crystal  system  method  remark  result
gas-phase reaction Ge(allyl)Cl3 → GeCl3 + allyl  -  a collision-limit estimate on ωB97M(2)//PBE0-D3(BJ)  not checked against measurements  upper bound on log10(k∞/s⁻¹) at 200 °C -11.3; upper bound on log10(k∞/s⁻¹) at 300 °C -6.0; upper bound on log10(k∞/s⁻¹) at 400 °C -2.3
hydroxylated m-HfO2(-111) with terminal and bridging OH coverages of 2.3 and 2.3 nm⁻²  surface Hf atom (bonded to 6 O and H; 1.9 Å below the adsorbate-free surface's top heavy atom; one of 2 alike) beside reacted B2H6 (rearranged), at a coverage of 0.76/nm²  PBEsol ΔSCF on r2SCAN+rVV10 geometries  its lab check passed, but had no case like this; other products may be lower; less sure for a transition metal in a compound  Hf 4f7/2 binding energy shift relative to the substrate peak 0.07 eV
θ-copper dialuminide  Ge-on-Cu substitution (Ge(Cu))  RPBE  not checked against measurements  minimum principal component of the elastic dipole tensor (positive = expansive) 3.7 eV; intermediate eigenvalue of the elastic dipole tensor (positive for lattice expansion) 3.7 eV; elastic dipole tensor, max. principal value (> 0 for expansion) 7.2 eV
C-doped Si3Ge (P-4m2, 0.694% of Si sites substituted, 2.5×10²⁰ cm⁻³)  ordered alloy, periodic array of neutral dopants, site beside 4 Si, at the undoped r2SCAN lattice, site symmetry -42m, no spin-orbit coupling  TASK on r2SCAN geometries  not checked against measurements; another form is close in energy, and other methods may prefer it  energy of the conduction valley at 0.33 of the way from Γ to Z relative to the band edge (undoped host) 0.254 eV; change on doping in the energy of the conduction valley at 0.33 of the way from Γ to Z relative to the band edge 0.009 eV
splitting of Ta((CH3)3CNH)(NH3) into Ta(NH3) and (CH3)3CNH (all species adsorbed) on nitrogen-terminated epsilon-TaN(10-11)  -  rev-vdW-DF2  -  breaking Ta-N bond distance at the TS 3.22 Å; rigid-slab imaginary frequency at the first-order saddle point, given as a positive number 95 1/cm; net Bader charge of the adsorbate at the transition state 0.56 e; zero-point energy correction to the forward activation energy -0.03 eV
the reaction cyclo[C(CHC)CCCHCHCH]* + O* → cyclo[C(CC)CCCHCHCH]* + OH* on Mo(321)  -  harmonic transition-state theory on r2SCAN+rVV10//rev-vdW-DF2  the same calculation in rev-vdW-DF2 missed its lab check on barriers  base-10 logarithm of the per-site forward rate constant in s⁻¹ at 200 °C and unit coverages -6.3; base-10 logarithm of the per-site forward rate constant in s⁻¹ at 300 °C and unit coverages -2.8; base-10 logarithm of the per-site forward rate constant in s⁻¹ at 400 °C and unit coverages -0.4; log₁₀(k_−1/s⁻¹), reverse step, per site with θ = 1 for each reacting adsorbate, T = 300 °C 1.9
hydroxylated α-Al2O3(0001), with 15.3 bridging OH per nm²  band of the O-C stretch of CH3 bonded to O (mixed with the bend of OH bonded to two Al and Hf; one mode per cell) at the reacting site after the step O-H* + Hf(MeCp)2Me(OMe) → O-Hf(MeCp)2(OMe)* + CH4, 1.4 nm² cell  r2SCAN+rVV10  such values missed their lab check in r2SCAN+rVV10; the product may have lower forms  wave number (harmonic) 1127 1/cm
Si(100)(2×1)-Cl, one Cl atop each dimer atom  etch step (*Si)SiCl3 + Cl(g) → *Si• + SiCl4(g) (Cl• breaking the last Si-Si back bond; once the site has reacted with 2 Cl2), 1.18 nm² surface cell  transition-state theory on HSE06-D3(BJ)//r2SCAN+rVV10 with a ωB97M-V cluster correction  r2SCAN+rVV10 missed its lab check on barriers; includes the strain of a crowded layer; semilocal DFT tends to lower or remove radicals' barriers  log10(k/s⁻¹) from the adsorbed state at 25 °C 1.8; log10(k/s⁻¹) from the adsorbed state at 250 °C 6.4
gaseous Ni(CO)3(NCMe)⁺  doublet, cation of: (acetonitrile)tricarbonylnickel  ωB97X-D3(BJ)  -  Ni(center)–C(ligand) distance 1.975 Å; d(Ni–N) 1.994 Å; smallest C–Ni–C bond angle 101 °; θ_max(C–Ni–C) 123 °; minimum C-Ni-N angle 99 °; ∠(C–Ni–N)_max 137 °
Cu2O(100) with 5.6 bridging OH per nm² (a model of copper's native oxide)  reaction RuCp2 → Ru(C5H5)* + C5H5* (RuCp2 = bis(cyclopentadienyl)ruthenium), 1.43 nm² cell  optB88-vdW//r2SCAN+rVV10  not checked against measurements  reaction energy from the separated reactants to the adsorbed products, with the surface annealed 1.57 eV
CaF2(111) facet  reaction Ca(NH3)* + 2 F* → Ca vacancy + CaF2(NH3)(g) at a top Ca atom (originally bonded to 7 F), 1.52 nm² surface cell  rev-vdW-DF2//r2SCAN+rVV10  not checked against measurements  desorption energy of the etching product 5.59 eV
adsorbate-free anatase TiO2(101)  ordered monolayer of the phosphonic acid C12H27O3P (R-PO(OH)2 → RPO3H* + H*, R = dodecyl, H* on a surface anion), Γ = 5.17 molecules nm⁻², 2/cell  r2SCAN+rVV10 on rev-vdW-DF2 geometries  not checked against measurements; protons moved, so the layer isn't quite the equation's product  SAM formation energy per molecule vs the unfunctionalized surface and gas-phase precursor (negative if exothermic) -3.03 eV